r2SCAN gives the LaNiBN(1 1 0) surface in P4/nmm, tetragonal (spin-unpolarized) a work function of 2.75 eV.